Task: estimate the ωB97M-V//ωB97X-D3(BJ) result for the ligand exchange Ni(acac)2 + SiCl4 → Ni(acac)Cl + SiCl3OC(CH3)(CHC(CH3)(O)) in the gas phase (acac: acetylacetonate) (remark: not checked against measurements; a ground state's spin is unsure).
Answer: reaction enthalpy at 298 K 46.1 kJ/mol, Gibbs energy of reaction at 100 °C and 1 bar 38.7 kJ/mol, Gibbs energy of reaction at 200 °C and 1 bar 37.0 kJ/mol, Gibbs energy of reaction at 300 °C and 1 bar 35.4 kJ/mol and Gibbs energy of reaction at 400 °C and 1 bar 33.8 kJ/mol